DFT results

HSE06 hybrid DFT run on Cd2SnSiAs4(100) slab [I-4, no. 82], 12.0 Å thick finished: calculated Eg = 1.3 eV
r²SCAN+D4 run on cadmium zinc telluride (Cd3Zn5Te8) [Cm, no. 8], substitutional Sb impurity at the Te site (site 6 of 8), 1 in every 24 substituted (remark: doubtful: it includes the strain energy of another functional's geometry) finished: ΔE_sub = 1.7 eV